Calculated properties

GeZrBi2Br2, atomically thin sheet, using the HfZrBi2Br2 cell parameters by GGA-PBEsol => work function 4.13 eV
FeOCl, atomically thin sheet by WC (remark: not the ground state) => work function 6.40 eV